| formula | symmetry | method | result |
|---|---|---|---|
| Zr6Ni16Ga7 | Fm-3m | r²SCAN | electrons per atom (filled shells, Ga 4p) 2.7; band centre from the Fermi level (filled shells, Ga 4p) -3.59 eV |
| Ru₅VTa₄ | P4/mmm | r²SCAN | electrons per atom (filled shells, Ta 5d) 3.8; band centre from the Fermi level (filled shells, Ta 5d) -3.26 eV; electrons per atom (filled shells, V 3d) 3.7; band centre from the Fermi level (filled shells, V 3d) -2.93 eV; electrons per atom (filled shells, Ru 4d) 7.3; band centre from the Fermi level (filled shells, Ru 4d) -3.32 eV |
| In₂(SO₄)₃·5H₂O | P1̄ | r2SCAN+rVV10 | electrons per atom (filled shells, S 3p) 1.2; band centre from the valence band top (filled shells, S 3p) -5.84 eV; electrons per atom (filled shells, O 2p) 4.9; band centre from the valence band top (filled shells, O 2p) -2.92 eV |
| GaTa₃B₂ | P6₃/mmc | r²SCAN | electrons per atom (filled shells, Ta 5d) 3.9; band centre from the Fermi level (filled shells, Ta 5d) -3.01 eV; electrons per atom (filled shells, Ga 4s) 1.2; band centre from the Fermi level (filled shells, Ga 4s) -6.29 eV; electrons per atom (filled shells, Ga 4p) 2.2; band centre from the Fermi level (filled shells, Ga 4p) -2.79 eV |